Task: estimate the GGA-PBEsol result for SnHf2SiO8 (Immm, no. 71).
Answer: m_e* 0.37 m_e

Q: What does r2SCAN meta-GGA give for GaBAl10N12 (P1)?
A: The m_e* is 0.33 m_e.